According to r²SCAN+rVV10, LuTeCl [Pmmn] has a number of 5d electrons per lutetium atom in filled states of 1.9, a number of 4f electrons per lutetium atom in filled states of 14, an occupied Lu 4f band center relative to the valence band maximum of -5.40 eV, a number of 5s electrons per tellurium atom in filled states of 1.7, an occupied Te 5s band center relative to the valence band maximum of -10.81 eV and a number of 5p electrons per tellurium atom in filled states of 4.6.
According to r²SCAN, ordered Hf₀.₂₅Zr₀.₇₅ [Imm2, No. 44] has an imaginary dielectric function ε_2 (interband only) at 0.5 eV of 30, an imaginary dielectric function ε_2 (interband only) at 0.75 eV of 56, an imaginary dielectric function ε_2 (interband only) at 1 eV of 41, an imaginary dielectric function ε_2 (interband only) at 1.25 eV of 34, an imaginary dielectric function ε_2 (interband only) at 1.5 eV of 37 and an imaginary dielectric function ε_2 (interband only) at 2 eV of 29.